{"compound": "alpha-aluminum(III) oxide", "system": "pair made of Al-site Mg and O-site C (MgAl–CO), charge +1, atom: Mg with 5 O at 1.88 to 2.16 Å and 1 C at 2.13 Å, part of the defect", "method": "r²SCAN ΔSCF", "remark": "such values missed their lab check, which had only other elements; the frozen core may make Mg's shifts 10 to 20% too large", "Mg 2p binding energy minus that of magnesium substituting for aluminum in charge state -1 [eV]": 1.04, "initial-state contribution to the Mg 2p core-level shift relative to substitutional Mg on the Al site in charge state -1 [eV]": 1.17, "final-state contribution to the Mg 2p core-level shift relative to Mg on the Al site in charge state -1 [eV]": -0.13}
{"compound": "aluminium nitride", "system": "pair made of Al-site Mg and Al-site B (MgAl–BAl), charge -1, atom: Mg with 4 N at 2.01 to 2.07 Å, part of the defect", "method": "HSE06 ΔSCF on r²SCAN geometries", "remark": "such values missed their lab check, which had only other elements; the frozen core may make Mg's shifts 10 to 20% too large", "Mg 2p binding energy minus that of magnesium substituting for aluminum in charge state -1 [eV]": 0.12}